First-principles data

[r2SCAN+rVV10] β-BeO2H2(011) grown on cubic BaO(100): work of separation = 1.12 J/m², shortest distance across = 0.983 Å, interface dipole = 1.72 eV
[r2SCAN+rVV10] β-Mo2N(001) grown on 1T'-MoTe2(001): work of separation = 1.49 J/m², shortest distance across = 2.67 Å, contact potential = -1.17 eV
[r2SCAN meta-GGA] Aurivillius-phase strontium bismuth niobium oxide in Cmc21, (511) facet: surface energy = 0.92 J/m²
[r2SCAN+rVV10] I4/m Ga2Te5(101) on Cmcm Ta3N5(001): work of separation = 0.765 J/m², shortest distance across = 1.95 Å, interface dipole = 0.939 eV
[r2SCAN+rVV10] tetragonal Zr5Te4(110) grown on L12 NbIr3(100): work of separation = 2.69 J/m², shortest distance across = 2.56 Å, contact potential = -1.37 eV
[r2SCAN+rVV10 with HSE06 band edges] Al(111)/SrF2(110) stack: electron barrier = 2.76 eV
[HSE06 with spin–orbit coupling] Al0.8125Ga0.1875As0.25Sb0.75/In0.0625Al0.75Ga0.1875Sb heterostructure, (001) orientation, at the in-plane lattice constant of GaSb: electron barrier from the first layer into the second = 0.144 eV, hole barrier from the first layer into the second = -0.150 eV, calculated first layer's gap = 1.32 eV, calculated second layer's gap = 1.32 eV
[r2SCAN+rVV10 with HSE06 band edges] bcc Cr(110)/tetragonal AgGaSe2(101) contact (remark: this method failed a lab check: a barrier's change between two metals on one substrate): electron barrier = 0.771 eV, hole barrier = 0.618 eV